{"formula": "CH3COCHCOCH3 adsorbate layer on the ruthenium (10-15) surface", "case": "1.69 nm² cell, acac: acetylacetonate", "xc": "rev-vdW-DF2", "remark": "not checked against measurements", "adlayer energy of formation normalized per adsorbate, 0.6 adsorbates per nm², reference gases CH4, H2O and H2 [eV]": 2.88, "adlayer energy of formation normalized per adsorbate, 1.2 adsorbates per nm², reference gases CH4, H2O and H2 [eV]": 3.18, "adlayer energy of formation normalized per adsorbate, 1.8 adsorbates per nm², reference gases CH4, H2O and H2 [eV]": 3.23, "adlayer energy of formation normalized per adsorbate, 2.4 adsorbates per nm², reference gases CH4, H2O and H2 [eV]": 3.29, "adlayer energy of formation normalized per adsorbate, 3.0 adsorbates per nm², reference gases CH4, H2O and H2 [eV]": 3.71, "adlayer energy of formation normalized per adsorbate, 4.1 adsorbates per nm², reference gases CH4, H2O and H2 [eV]": 4.18}